Within HISS, the (110) surface of Pb2CdSeTe2 [C2/m] (8.3 Å film) is found to have a calculated band-gap energy of 1.93 eV. a (101̄0)-oriented TiRuP surface [P6̄2m] (10.7 Å film) was studied in r²SCAN, where its nearest-neighbor distance averaged over all atoms equals 2.420 angstrom, its film thickness measured between the outermost atomic centers equals 9.334 angstrom and its smallest interatomic separation equals 2.344 angstrom. RuRh3 [I4/mmm] was studied in r²SCAN, where its volume equals 13.7 Å³/atom. Within r²SCAN, a (110)-oriented K₄AgCl₅ surface [I4] (13.5 Å film) is found to have an E_surf of 0.24 J/m^2.